Computed values

We ran r2SCAN on the (001) surface of TiNiAl2 (space group Cmcm) (12.5 Å film) and found that its workfunction is 4.07 eV.

We ran LDA on the (010) surface of Y6CSe3S2 (space group C2/m) (11.6 Å film) and found that its workfunction is 2.82 eV.

When a thin (010)-oriented layer of Ti$_{3}$V$_{2}$C$_{5}$ (about 8 Å thick, with Cr for the outermost Ti) is calculated with HSE06 (remark: doubtful), the workfunction is 4.48 eV.

When the (010) surface of HfNb$_{11}$ (space group #65) (13.9 Å film) is calculated with r2SCAN, the workfunction is 4.58 eV.